Calculated properties

crystal  space group  case  functional  ²⁷Al C_Q [MHz]  N↑ − N↓ in the atom's Voronoi cell [electrons]
α-Al2O3  R-3c  Ga on Al's site next to Mg on Al's site, charge +2, spin 3/2, about C1 symmetry, nucleus: Al with 6 O at 1.83 to 2.00 Å, 2.0 Å from the atom with the most spin  DD-PBE0 on HSE06 geometries  6.23  -0.016
AlN  -  Co-on-Al substitution, charge +1, spin 5/2, about C3v symmetry, nucleus: Al with 4 N at 1.88 to 1.92 Å, 3.13 Å from the atom with the most spin, mean of 6 alike  PBEsol on HSE06 geometries  3.67  0.017